monoclinic ZrO2 (P21/c), Ga on Zr's site next to La on Zr's site, charge -1, spin 1/2, about C1 symmetry, nucleus: Zr with 7 O at 2.07 to 2.22 Å, 2.18 Å from the atom with the most spin by HSE06 hybrid DFT (remark: this charge is never the stable one; the isotropic part is numerically unsure by about 3 MHz; the isotropic part lacks core polarization) -> isotropic hyperfine parameter a for zirconium-91 6.02 MHz
zircon-type ZrSiO4, Y–La defect pair (Y_Zr–La_Zr), charge 0, spin 1, about C1 symmetry, nucleus: Zr with 8 O at 2.05 to 2.30 Å, 2.12 Å from the atom with the most spin by HSE06 hybrid DFT (remark: the defect's images may have set the spin's place; the isotropic part is numerically unsure by about 3 MHz; the isotropic part lacks core polarization) -> isotropic hyperfine parameter a for zirconium-91 5.39 MHz
ordered Hf0.5Zr0.5O2 (Pc), Pt at the Hf position, polar orthorhombic phase, Hf and Zr in alternate (001) planes, charge +1, spin 1/2, about C1 symmetry, nucleus: Zr with 7 O at 2.01 to 2.38 Å, 2.38 Å from the atom with the most spin by PBEsol on HSE06 geometries (remark: hardly checked against measurements for such a metal; the isotropic part is numerically unsure by about 3 MHz; the isotropic part lacks core polarization) -> isotropic hyperfine parameter a for zirconium-91 4.34 MHz
monoclinic hafnia, Zr–La defect pair (Zr_Hf–La_Hf), charge +1, spin 1, about C1 symmetry, nucleus: Zr with 7 O at 2.05 to 2.20 Å, part of the defect, 2.05 Å from the atom with the most spin by DD-PBE0 on HSE06 geometries (remark: the isotropic part is numerically unsure by about 3 MHz; the isotropic part lacks core polarization) -> isotropic hyperfine parameter a for zirconium-91 6.28 MHz